DFT results

O7RuSr3Zr (I4mm, no. 107) (under an applied pressure of 4 GPa) was studied in r2SCAN, where its cell volume per atom equals 13.7 Å3/atom.
GaInSeTe (Fmmm, no. 69) (+0.75% equibiaxial strain in (001)) was studied in r2SCAN, where its E_strain equals 0.494 meV/atom and its ⟨σ∥⟩ (tension positive) equals 0.431 GPa.
MgS2SeZn2 (P3m1, no. 156) was studied in PBEsol, where its bulk modulus equals 66 GPa.
Within r²SCAN+rVV10, In6P5N (P31m) (on the lattice of In6As5N) is found to have a theoretical bandgap of 0.00 eV.